Calculated properties

PBEsol predicts that the point defect Al_Sn (next to 1 Pt and 1 Sn) in triclinic Sr₃PtSn₃ in P1̄ (1 in 12) has a mean density of states in a window of roughly ±0.4 eV centred on EF of 0.484 states/eV per atom. r2SCAN gives rhombohedral Ta₆V₇ in R3̄m a mean density of states in a window of roughly ±0.4 eV centred on EF of 0.958 states/eV per atom. PBEsol predicts that the point defect Hf_Sc (next to 1 Ga, 3 Ni, 4 Rh and 6 Sc) in rhombohedral Sc₄Rh₂NiGa in R3̄m (1 in 16) has a mean density of states in a window of roughly ±0.4 eV centred on EF of 0.613 states/eV per atom. HSE06 gives the point defect v_Zr⁰ (14-fold site) in hexagonal Zr₂Ga in P6₃/mmc (36-atom cell) a mean density of states in a window of roughly ±0.4 eV centred on EF of 0.673 states/eV per atom.